Calculated properties

- regular Si–Si bond with an extra Cl near the interface of SiO2 on Si0.75Ge0.25(001) strained to the silicon lattice, distance from interface 1 into the Si0.75Ge0.25: 1.6 Å: r2SCAN meta-GGA (remark: one site in one model; the passivant doesn't stay bonded at the defect; the defect moves or rebonds away from this site; its depth differs with its charge; the same calculation in HSE06 missed its lab check) energy of the 0/-1 transition level relative to the valence-band edge of Si0.75Ge0.25 0.20 eV
- Si vacancy close to the interface between pseudomorphic Si and the underlying Si0.75Ge0.25(001), depth 2.1 Å in Si0.75Ge0.25 from interface 1, 4 Si nearest neighbours: TASK (remark: one site in one model; one charge is only metastable; a nearby site is lower; a lower state of another sort isn't counted; the same calculation in HSE06 missed its lab check) energy of the +2/+1 transition level relative to the valence-band edge of Si0.75Ge0.25 -0.27 eV, energy of the +1/0 transition level relative to the valence-band edge of Si0.75Ge0.25 -0.15 eV